Calculated properties

| Crystal | System | Theory | Remark | Result |
|---|---|---|---|---|
| pristine W(110) | reaction Mo(PhEt)2 → C16H19Mo* + H* (by C-H scission; Mo(PhEt)2 = bis(ethylbenzene)molybdenum) at a full inhibitor layer of pyridine (bound by pyridine → C5H4N* + ½ H2; 4.7 per nm²), less one molecule per cell,, 1.48 nm² periodic slab model | r2SCAN+rVV10 | not checked against measurements; a higher saddle may lie on the way; a spectator ligand has slipped on or left its metal; a structure isn't fully relaxed; other bonds change too; the inhibitors move aside, over an unknown barrier | transition-state energy (relative to the separated reactants) -0.17 eV; shift of the transition-state energy by the inhibitor (inhibited less uninhibited surface, each at its best site) 3.73 eV |
| bare Cu(100) | reaction MoCl5 → MoCl4* + Cl* at a full inhibitor layer of aniline (bound by aniline → C6H6N* + ½ H2; 3.9 per nm²), 1.01 nm² cell | optB88-vdW//r2SCAN+rVV10 | not checked against measurements; the inhibitors move aside, over an unknown barrier; the top may be a constrained point on the way into the layer | transition-state energy (relative to the separated reactants) 0.32 eV; shift of the transition-state energy by the inhibitor (inhibited less uninhibited surface, each at its best site) 3.33 eV |
| pristine TiN(100) | reaction [C6H5N]H* + MoO2(acac)2 → [C6H5N]MoO2(acac)* + Hacac (MoO2(acac)2 = bis(acetylacetonato)dioxomolybdenum) at a full inhibitor layer of aniline (bound by aniline → C6H6N* + ½ H2; 4.5 per nm²), less one molecule per cell,, 1.78 nm² periodic slab model | rev-vdW-DF2//r2SCAN+rVV10 | not checked against measurements; its electronic state is in doubt; the top may be a constrained point on the way into the layer | transition-state energy (relative to the separated reactants) -0.15 eV |
| hydroxylated rutile SnO2(110), with 4.7 terminal OH and 4.7 bridging OH per nm² | reaction O-H* + HfCp(NMe2)3 → O-Hf(NMe2)3* + CpH (with further changes of bonds; HfCp(NMe2)3 = (cyclopentadienyl)tris(dimethylamido)hafnium), 1.29 nm² cell | rev-vdW-DF2//r2SCAN+rVV10 | r2SCAN+rVV10 missed its lab check on barriers; a higher saddle may lie on the way; a lower path may exist; sensitive to the slab's thickness | transition-state energy (relative to the separated reactants) 0.23 eV |
| pristine Ru(10$\bar{1}$0) | reaction [C6H5N]H* + MoO2Cl2 → [C6H5N]MoOCl2(OH)* at a full inhibitor layer of aniline (bound by aniline → C6H6N* + ½ H2; 3.3 per nm²), 0.92 nm² periodic slab model | r2SCAN+rVV10 | not checked against measurements; an unconfirmed saddle; its electronic state is in doubt; r2SCAN+rVV10's magnetism here may be an artefact | transition-state energy (relative to the separated reactants) -0.13 eV; activation barrier (from the adsorbed state) 0.99 eV |
| amorphous HfO$_2$ with 6.7×10¹⁴ OH/cm² | reaction O-[C6H12BO2]* + HfCl4 → O-HfCl3* + [C6H12BO2]Cl at a full inhibitor layer of pinacolborane (bound by HBpin + H* → BC6H12O2* + H2; 3.3 per nm²), less one molecule per cell,, 1.19 nm² periodic slab model | optB88-vdW//r2SCAN+rVV10 | not checked against measurements; one patch of a glass that a learned potential made | transition-state energy (relative to the separated reactants) 0.37 eV; activation barrier (from the adsorbed state) 1.17 eV; reaction energy (from the separated reactants to the adsorbed products) 0.16 eV; reaction energy (from the separated reactants to the separated products) 0.93 eV |
| dried a-SiO$_2$ with strained, exposed Si sites and 1.4 free OH/nm² | reaction [C2H6N]* + Ru(EtCp)2 → EtCp* + [C2H6N]Ru(EtCp) (Ru(EtCp)2 = bis(ethylcyclopentadienyl)ruthenium) at a full inhibitor layer of (dimethylamino)trimethylsilane (bound by SiMe3(NMe2) → SiC3H9* + C2H6N*; 0.7 per nm²), 1.45 nm² periodic slab model | r2SCAN+rVV10 | not checked against measurements; a higher saddle may lie on the way; from a constrained structure, not a true saddle; one patch of a glass that a learned potential made; the slab has a lower form | transition-state energy (relative to the separated reactants) 3.32 eV; activation barrier (from the adsorbed state) 4.37 eV |
| amorphous Si3N4 with 4.3 NH2 and 4.3 NH per nm² | reaction [C2H3O2]* + MoCp2H2 → H* + [C2H3O2]MoH(C5H5)2 (MoCp2H2 = bis(cyclopentadienyl)dihydridomolybdenum) at a full inhibitor layer of acetic acid (bound by AcOH + NH2* → C2H3O2* + NH3; 4.3 per nm²), 1.16 nm² cell | rev-vdW-DF2//r2SCAN+rVV10 | not checked against measurements; its edge-sharing tetrahedra may be unusually reactive; one patch of a glass that a learned potential made; the slab has a lower form | transition-state energy (relative to the separated reactants) 2.45 eV; activation barrier (from the adsorbed state) 3.19 eV; reaction energy (from the separated reactants to the adsorbed products) 0.78 eV; reaction energy (from the separated reactants to the separated products) 1.20 eV |